Calculated properties

We ran Boltzmann equation in r2SCAN on ordered TlLaGe<sub>0.5</sub>Si<sub>0.5</sub>O<sub>4</sub> [P2<sub>1</sub>] (temperature: 300) and found that its r2SCAN BTE lattice thermal conductivity at 300 K, averaged over x, y and z is 1.45 W m⁻¹ K⁻¹, its r2SCAN BTE phonon thermal conductivity κ<sub>ph</sub> in the direction of poorest heat conduction at 300 K is 1.37 W m⁻¹ K⁻¹, its anisotropy factor κ<sub>lat</sub>(max)/κ<sub>lat</sub>(min) at T = 300 K from the BTE with the r2SCAN meta-GGA is 1.10, its mode-averaged phonon linewidth normalized by frequency at 300 K with the r2SCAN meta-GGA is 2.8 % and its wave-like tunneling fraction of the lattice thermal conductivity at 300 K from the Boltzmann transport equation with r2SCAN is 20.64 %.